[r2SCAN] Pd₈MgCa₃ [R3m]: reflectance at 450 nm = 51 %, reflectance at 550 nm = 56 %, reflectance at 633 nm = 62 %, reflectance at 650 nm = 63 %